Simulation summary

Within r²SCAN+rVV10, TlI3 [Pnma] (remark: without LO-TO splitting) is found to have an ω_max(Γ) of 154 cm-1.